At the r²SCAN+D4 level, a sheet of In2TeSe (Cm) (1 layer) shows an energy of cleavage of 0.3 J/m². According to rev-vdW-DF2, a two-dimensional structure of Ta2W2MoS10 has a computed widest DOS gap near the Fermi level E_F of 1.194 eV and a computed energy gap between occupied and unoccupied states of 0.163 eV. According to HSE, Pb substituting for In in MgPt2In (P4/mmm) (1 in 8) has a density of states within about 0.4 eV of the Fermi energy of 0.242 states/eV per atom. According to r²SCAN+SOC, substitutional La on the Y site in YZnGa2 (P4/mmm) (1 in 8) (remark: doubtful: it includes the strain energy of another functional's geometry) has a substitutional energy of 0.7 eV.